First-principles data

SnGeSeTe (R3m), +3% biaxial strain in the (0001) plane | BEEF-vdW | energy relative to the unstrained cell 10.29 meV/atom | mean in-plane stress, positive in tension 1.837 GPa
Zn2BiSbO6 (R-3) | r2SCAN | lowest optical phonon at the zone centre (negative if imaginary) -34.73 cm⁻¹ | mean electronic relative permittivity 4.674 | long-wavelength refractive index (mean over directions) 2.162 | birefringence (extraordinary less ordinary index) 0.086
cubic Ti6PtPd (Pm-3, #200) | r2SCAN+SOC | formation energy -0.5 eV/atom
MgMnO3 (R-3) | AM05+SOC (remark: not the ground state) | magnetic moment 0.6 μB/atom
Zr2Ir3In2 (R-3m) | r2SCAN+rVV10+SOC (remark: doubtful: it includes the strain energy of another functional's geometry) | formation energy -0.7 eV/atom
cubic Hf3Sn (Pm-3n, #223) | PBEsol | lowest optical phonon at the zone centre (negative if imaginary) 71.92 cm⁻¹
orthorhombic ZnYGaSn (Pmmm, #47) | PBEsol | longitudinal speed of sound in a polycrystal 4.182 km/s | transverse speed of sound in a polycrystal 2.318 km/s | elastic Debye temperature 282.2 K
BaAl2Se4 (I4/m), on the lattice of BaFe2Se4 | MACE-MPA-0 (machine-learned potential) | lowest optical phonon at the zone centre (negative if imaginary) 51.82 cm⁻¹
cubic LiNbOsPb (F-43m, #216) | MS2 | computed band gap 0.6 eV
rhombohedral BaNiLiGa (R3m, #160) | r2SCAN | density of states within about 0.2 eV of the Fermi level 0.772 states/eV per atom | mean Fermi velocity 3.044 10⁵ m/s
trigonal CsHgBiF6 (P312, #149) | r2SCAN (remark: doubtful) | electron effective mass 8.38 m_e
tetragonal Ta4Nb7Mo (I4/mmm, #139) | HSE06 | density of states within about 0.4 eV of the Fermi level 1.059 states/eV per atom
orthorhombic NbAuLi (Cmme, #67), at a pressure of 9 GPa | r2SCAN | volume 15 Å³/atom
TaNi2 (Fd-3m) | HSE06 (remark: without LO-TO splitting) | highest zone-center phonon 399 cm-1
monoclinic ordered Cs1.5Rb0.5AuP (Pm, #6) | PBEsol | bulk modulus 20 GPa
rhombohedral B5P2AsSb2 (R3m, #160) | PBEsol | lowest optical phonon at the zone centre (negative if imaginary) 74.04 cm⁻¹